First-principles data

- Pt2B (Pnnm), (110) surface: RPBE adsorption energy of CH3 by RPBE 0.42 eV
- LaPt4Ga (Cmmm), (001) facet: RPBE adsorption energy of CH3 by RPBE 0.47 eV
- PtGaSn (F-43m), (111) facet: RPBE adsorption energy of CH3 by RPBE 0.74 eV